First-principles data

We ran DFT-r2SCAN on LaCuGe3 (space group Cmmm) and found that its nearest neighbours (Cu–Ge) is 2.39 Å, its nearest neighbours (Ge–Ge) is 2.44 Å and its nearest neighbours (La–Ge) is 3.21 Å.
We ran r2SCAN+U on monoclinic MnOF (space group #6) and found that its nearest neighbours (Mn–O) is 1.85 Å and its nearest neighbours (Mn–F) is 2.01 Å.
We ran r2SCAN+U+rVV10 on double perovskite Cs2AgFeBr6 and found that its nearest neighbours (Fe–Br) is 2.57 Å, its nearest neighbours (Ag–Br) is 2.79 Å and its nearest neighbours (Cs–Br) is 3.79 Å.
We ran r2SCAN+U+rVV10 on orthorhombic C2H6MnO6S (space group #70) and found that its nearest neighbours (H–O) is 0.98 Å, its nearest neighbours (H–C) is 1.09 Å, its nearest neighbours (O–S) is 1.48 Å and its nearest neighbours (Mn–O) is 2.16 Å.
We ran DFT-r2SCAN on tetragonal Sr-Ca-Rh-In compound SrCa2RhIn (space group #123) and found that its nearest neighbours (Rh–In) is 2.68 Å, its nearest neighbours (Ca–Rh) is 2.71 Å and its nearest neighbours (Sr–Ca) is 3.81 Å.
When tetragonal hafnium selenide Hf3Se (space group #82) is calculated with DFT-r2SCAN, the nearest neighbours (Hf–Se) is 2.72 Å.
We ran r2SCAN+U on orthorhombic sodium manganese titanium fluoride Na2MnTiF8 (space group #65) and found that its nearest neighbours (Ti–F) is 1.86 Å, its nearest neighbours (Mn–F) is 1.94 Å and its nearest neighbours (Na–F) is 2.21 Å.
When Cs3ErF6 (space group C2/m) is calculated with DFT-r2SCAN, the nearest neighbours (Er–F) is 2.15 Å and the nearest neighbours (Cs–F) is 2.90 Å.
When monoclinic rubidium lead bismuth oxide RbPbBiO3 (space group #11) is calculated with DFT-r2SCAN, the nearest neighbours (Bi–O) is 2.08 Å, the nearest neighbours (Pb–O) is 2.25 Å and the nearest neighbours (Rb–O) is 2.87 Å.
When tetragonal Th-Ni-Sn compound ThNi2Sn2 (space group #129) is calculated with DFT-r2SCAN, the nearest neighbours (Ni–Sn) is 2.49 Å and the nearest neighbours (Th–Ni) is 3.22 Å.
When tetragonal potassium actinium titanium oxide K2Ac2Ti3O10 (space group #139) is calculated with DFT-r2SCAN, the nearest neighbours (Ti–O) is 1.73 Å, the nearest neighbours (Ac–O) is 2.62 Å and the nearest neighbours (K–O) is 2.75 Å.
When hexagonal Ti-Sn compound Ti2Sn (space group #194) is calculated with DFT-r2SCAN, the nearest neighbours (Ti–Sn) is 2.73 Å and the nearest neighbours (Ti–Ti) is 2.81 Å.
We ran r2SCAN+rVV10 on Na8Bi2Se (space group Immm) and found that its nearest neighbours (Na–Se) is 2.87 Å, its nearest neighbours (Na–Na) is 3.11 Å and its nearest neighbours (Na–Bi) is 3.22 Å.
When tetragonal ordered Ba0.2Sr0.4Ca0.4F2 (space group #139) is calculated with DFT-r2SCAN, the nearest neighbours (Ca–F) is 2.41 Å, the nearest neighbours (Sr–F) is 2.49 Å and the nearest neighbours (Ba–F) is 2.62 Å.
When cubic V-Cr-Ru-Ga compound VCrRuGa (space group #216) is calculated with DFT-r2SCAN, the nearest neighbours (Cr–Ga) is 2.59 Å, the nearest neighbours (V–Cr) is 2.59 Å and the nearest neighbours (V–Ru) is 2.59 Å.
When rhombohedral Eu3Lu2Sb3O14 (space group #166) is calculated with DFT-r2SCAN, the nearest neighbours (Sb–O) is 1.95 Å, the nearest neighbours (Lu–O) is 2.12 Å and the nearest neighbours (Eu–O) is 2.35 Å.